TaCl5 adsorbed on Si-terminated TaSi2(10-12)
functional: optB88-vdW//rev-vdW-DF2
remark: the same calculation in rev-vdW-DF2 missed its lab check on binding energies
harmonic free energy of adsorption at 10 Pa (200 °C): -0.19 eV
harmonic free energy of adsorption at 10 Pa (300 °C): 0.10 eV
harmonic free energy of adsorption at 10 Pa (400 °C): 0.39 eV